Calculations on substitutional C on the Si site near the interface of nitrided SiO2 on 4H-SiC(11-20) (4-fold C-coordinated site in 4H-SiC, 3.7 Å away from interface 1) with HSE06 hybrid DFT (remark: one site in one model; shallow levels aren't counted) yield a stable charge with the Fermi level at the VBM of 4H-SiC of 1 e and a stable charge with the Fermi level at the CBM of 4H-SiC of 0.00 e.